| formula | symmetry | system | measured | theory | remark | result |
|---|---|---|---|---|---|---|
| Ta₂Zr | No. 227 | neutral V_{Zr}, 24-atom supercell | - | N12 | - | electronic density of states near the Fermi level (within about 0.4 eV) 1.388 states/eV per atom |
| IrMgGe (100) surface | No. 129 | t_film = 12.2 Å | - | HSE06 | doubtful: it includes the strain energy of another functional's geometry | specific surface energy 1.4 J/m^2 |
| Cr₄Mo₂NbZrC₄ | No. 107 | - | - | r²SCAN+rVV10 | - | cell volume per atom 11 Å³ per atom |
| Y₆PSb₅ | No. 12 | - | - | r²SCAN | - | formation enthalpy -1.5 eV/atom |
| Bi₃AsSe₃ (010) surface | No. 11 | t_film = 4.2 Å | - | HSE06 | - | computed energy band gap 1.3 eV |
| BiBaLiI₆ | No. 149 | - | - | SevenNet-l3i5 (machine-learned potential) | - | cell volume per atom 45 Å³ per atom |
| VNiGe | P21/m | - | - | HSE06 | - | computed energy band gap 0.0 eV |
| Ni₅Pt (110) surface | No. 123 | t_film = 7.3 Å | - | r²SCAN | - | average nearest-neighbour interatomic distance 2.403 angstrom; slab thickness between the outermost nuclei 5.754 angstrom; smallest interatomic separation 2.346 angstrom |
| ordered ZrSn₀.₂₅Si₀.₂₅Ge₀.₅ | No. 8 | - | - | PET-OMat-S (machine-learned potential) | - | bulk modulus B 116 GPa |
| BiInAu₂Ba | No. 119 | Ga_{In}, 1/5 substitution | - | optPBE-vdW | - | electronic density of states near the Fermi level (within about 0.4 eV) 0.507 states/eV per atom |
| GeI₂ | No. 186 | freestanding sheet, 2L | - | rVV10 | - | directionally averaged hole effective mass (harmonic mean) 1.103 mₑ |
| KH₃Cu₂Se₂O₁₀ | No. 12 | neutral V_{H} (2-fold site), 36-atom supercell | - | r²SCAN | - | average outward displacement of the defect's nearest neighbors 0.221 angstrom; max. displacement of host atoms 0.238 angstrom |
| AuSr₂Sb (110) surface | No. 225 | t_film = 5.5 Å | - | HSE06 | - | average nearest-neighbour interatomic distance 3.242 angstrom; slab thickness between the outermost nuclei 2.757 angstrom; smallest interatomic separation 3.196 angstrom |
| keatite (SiO2) | P43212 | P substituting for Si (site 1 of 2), 1 in 12 | undoped SiO2 (phase not stated): band gap = 8.6 eV (bulk) | HSE06 | - | computed largest Eg near the Fermi energy 7.229 eV; computed occupied-unoccupied gap 0.000 eV |
| Ni₃PtCo₄ (11-20) surface | No. 160 | t_film = 6.3 Å | - | MACE-MPA-0 (machine-learned potential) | - | specific surface energy 2.3 J/m^2 |
| AgSnBi | I4mm | - | - | r²SCAN | - | cell volume per atom 25 Å³ per atom |
| In₃Au₃Pd₂ | No. 157 | Ag_{Au}, 1/9 substitution | - | r²SCAN | - | electronic density of states near the Fermi level (within about 0.4 eV) 0.225 states/eV per atom |
| In4P3As | I212121 | Ge substituting for As, 1 in 4 | - | r²SCAN | doubtful | total magnetization of the cell 0.382 μ_B; maximum site-projected spin moment 0.094 μ_B |
| CoTa₂Si₂ (100) surface | No. 12 | t_film = 16.8 Å | - | HSE06 | - | electronic density of states near the Fermi level (within about 0.2 eV) 0.324 states/eV per atom |
| Ti4NiGaN2 | P-6m2 | (11-20) surface, 5.9 Å film | - | HSE06 | doubtful: it includes the strain energy of another functional's geometry | specific surface energy 2.2 J/m^2 |
| AlCuSSe (010) surface | No. 9 | t_film = 15.3 Å | - | LDA | - | computed Eg^dir 1.547 eV |
| La3CuSnS7 | P63 | Se substituting for S (site 3 of 3), 1 in 28 | - | DD-RSH-CAM | - | computed largest Eg near the Fermi energy 3.327 eV; computed occupied-unoccupied gap 3.327 eV |
| NbTa₂Hf₃C₆ | No. 2 | - | - | r²SCAN+D3(BJ)-ATM | - | electronic density of states near the Fermi level (within about 0.4 eV) 0.262 states/eV per atom |
| Pt₄Rh₄W (001) surface | No. 139 | t_film = 3.9 Å | - | LDA | doubtful: it includes the strain energy of another functional's geometry | specific surface energy 3.1 J/m^2 |
| Hf2ZrNi | P4/mmm | Co substituting for Ni, 1 in 8 | - | r²SCAN | - | substitution energy E_sub 0.4 eV |
| ordered Mg₀.₅Zn₀.₅Pd | No. 123 | - | - | PET-OMat-S (machine-learned potential) | - | isotropic shear modulus μ (Hill approximation) 48.85 GPa; Hill Young's modulus EH 128.5 GPa; elastic stiffness constant C11 174.2 GPa; elastic stiffness constant C12 76.76 GPa; elastic stiffness constant C13 100.0 GPa; elastic stiffness constant C33 140.8 GPa |
| Rh₂Ta (010) surface | No. 65 | t_film = 17.9 Å | - | PBEsol | - | electronic density of states near the Fermi level (within about 0.2 eV) 0.544 states/eV per atom |
| WV₂Si₂ | No. 127 | - | - | r²SCAN | - | electronic density of states near the Fermi level (within about 0.2 eV) 0.699 states/eV per atom |
| Zn₃Pd₂Ti | No. 99 | - | - | PBEsol+DMFT | - | long-time d-shell moment in the paramagnet (maximum over sites) 0.517 μ_B; largest instantaneous d-shell moment m_inst 1.769 μ_B; quasi-particle mass in units of the bare band mass 1.393 |
| ordered In₀.₅Al₀.₅As₀.₅Sb₀.₅ | No. 160 | neutral V_{Al}, 28-atom simulation cell, with respect to the elemental phases | - | r²SCAN | - | defect formation energy 3.4 eV |
| CrTa₂ (001) surface | No. 139 | t_film = 9.7 Å | - | PBEsol+DMFT | - | long-time d-shell moment in the paramagnet (maximum over sites) 0.140 μ_B; largest instantaneous d-shell moment m_inst 1.788 μ_B; quasi-particle mass in units of the bare band mass 1.087 |
| BaKSb | No. 157 | neutral V_{Ba}, 27-atom supercell | - | r²SCAN+SOC | doubtful: the moment doesn't fit the electron count, so bands are partly filled on this k-mesh | total magnetization of the cell 1.105 μ_B; maximum site-projected spin moment 0.184 μ_B; max. abs. orbital moment on a single atom 0.039 μ_B |